| Formula | Case | Method | Average aluminum–oxygen bond length [angstrom] | Average aluminum–nitrogen bond length [angstrom] | Closest approach of hydrogen atoms in different molecules [angstrom] | Shortest non-bonded C...H distance between molecules [angstrom] | Closest approach of carbon atoms in different molecules [angstrom] |
|---|---|---|---|---|---|---|---|
| solid Al(C9H18NO)(C7H13N)H2 (C9H18NO has SMILES CC1(C)CCCC(C)(C)N1[O-], C7H13N has SMILES C1CN2CCC1CC2) | molecular crystal, space group P21/m, 2 formula units per primitive cell | rev-vdW-DF2 | 1.774 | 2.020 | 2.04 | 2.73 | 3.44 |